Calculated properties

Calculations on β-BeLi2O4Si with r2SCAN meta-GGA yield a compression modulus of 116 GPa.
With r2SCAN+rVV10, we obtain for Hf7SiO16 (P1) a compression modulus of 190 GPa.
Calculations on Li2PdPt (#160) with r2SCAN meta-GGA yield a compression modulus of 106 GPa.
Calculations on Cu2GaAlSe4 (I-4) with r2SCAN meta-GGA yield a compression modulus of 71 GPa.
With r2SCAN meta-GGA, we obtain for OSiY3 (#62) a compression modulus of 88 GPa.
Calculations on Zr3AsN (Cmcm) with r2SCAN meta-GGA yield a compression modulus of 170 GPa.
Calculations on Bi2La3Te (#71) with r2SCAN meta-GGA yield a compression modulus of 53 GPa.
Calculations on Al4MnPt2 (#166) with r2SCAN meta-GGA yield a compression modulus of 150 GPa.
With r2SCAN meta-GGA, we obtain for L21 Au2InZr a compression modulus of 138 GPa.
With r2SCAN+rVV10, we obtain for Nb4O15Sr5 (#164) a compression modulus of 137 GPa.
Calculations on HSb2Zr2 (#115) with r2SCAN+rVV10 yield a compression modulus of 85 GPa.
Calculations on C4CaCr4 (#87) with r2SCAN meta-GGA yield a compression modulus of 188 GPa.
Calculations on stannite CdCu2GeSe4 (#121) with r2SCAN+rVV10 yield a compression modulus of 67 GPa.
Calculations on CsCuHfTe3 (#11) with r2SCAN+rVV10 yield a compression modulus of 28 GPa.
With r2SCAN+rVV10, we obtain for Ge3NaSbTe5 (#8) a compression modulus of 31 GPa.
Calculations on Cu2O2S2Sr2Zn (#139) with r2SCAN meta-GGA yield a compression modulus of 88 GPa.